Simulation summary

[HSE06] h-BN [P63/mmc], Be on B's site next to Si on B's site, at the measured lattice, charge +1, spin 1/2, about C1 symmetry, nucleus: N with 3 B at 1.44 to 1.48 Å, 2.51 Å from the atom with the most spin: isotropic ¹⁴N hyperfine coupling a = 2.24 MHz, axial ¹⁴N hyperfine coupling b (A∥ = a + 2b) = 3.07 MHz, quadrupole coupling eQVzz/h of ¹⁴N = -0.30 MHz, field-gradient asymmetry η = 0.65, net spin on the atom (in its Voronoi cell) = 0.059 electrons, net s spin on the atom (in its PAW sphere) = 0.002 electrons
[DD-PBE0 on HSE06 geometries] diamond (C), Au_C center, charge -1, spin 1, about C3v symmetry, nucleus: Au with 6 C at 1.89 to 2.54 Å, part of the defect and with the most spin: net spin on the atom (in its Voronoi cell) = 0.477 electrons
[HSE06 on r2SCAN geometries] amorphous gallium-zinc oxide (1:2 Ga:Zn), O atom (bonded to 1 Ga and 2 Zn at 1.81 to 1.92 Å), defect-free, quenched sample 7 (remark: such values missed their lab check; a learned potential made the glass): quadrupole coupling C_Q of ¹⁷O = 4.51 MHz
[HSE06] m-HfO2, C_O–Ti_Hf pair, charge -1, spin 1/2, on the O site with 4 Hf at a mean 2.20 Å, about C1 symmetry, nucleus: O with 1 Ti at 2.02 Å and 2 Hf at 2.04 to 2.10 Å, 2.73 Å from the atom with the most spin (remark: this charge is never the stable one): net p spin on the atom (in its PAW sphere) = 0.010 electrons
[r2SCAN+rVV10] hydroxylated α-Al2O3(0001) with a bridging OH density of 15.3 nm⁻², band of the rock of CH2 bonded to C and Si (mixed with the rock of CH3 bonded to C; rock of CH2 bonded to two C; the higher in wavenumber of 2 such; one mode per cell) at the reacting site after the step O-H* + Si(nPr)Cl3 → O-Si(nPr)Cl2* + HCl, 1.4 nm² cell (remark: not checked against measurements; the product may have lower forms): infrared intensity (per cell, field normal to the surface) = 0.8 km/mol
[HSE06 (partly with r2SCAN force constants) + T-matrix] GaP, Ta_Ga center, neutral, 2 unpaired electrons (remark: not checked against measurements; leaves out scattering by the defect's spin or reorientation; from a small supercell, whose images affect the defect strongly): lowest resonant phonon-scattering frequency (sharp or broad, from the scattering phase shifts) = 2.3 THz
[r²SCAN] non-crystalline In–Ga–Zn oxide with [In]:[Ga]:[Zn] = 1:1:4, Ga atom (neighbours O at 1.85, 1.87 and 1.89 Å; nearest metal Zn at 2.87 Å; 1.76 Å from the defect) with the most spin in its sphere at an O vacancy with one H 2.5 Å away (charge 0; as H on metal; the missing O was bonded to 1 In, 1 Ga and 2 Zn; the metals nearest to the vacant site are Ga at 1.8 Å, Zn at 2.1 Å, In at 2.4 Å, Zn at 2.5 Å and Ga at 3.3 Å) (remark: a learned potential made the glass; this form is never the stable one in HSE06): net s spin on the atom (in its PAW sphere) = 0.090 electrons, net p spin on the atom (in its PAW sphere) = 0.105 electrons, net d spin on the atom (in its PAW sphere) = 0.008 electrons
[ωB97M-V//r2SCAN+rVV10] bulk CuCl [F-43m], etch reaction CuCl(s) + NH3(g) → CuCl(NH3)(g) (remark: only r2SCAN+rVV10 has a lab check's verdict): overall reaction energy per atom removed = 0.52 eV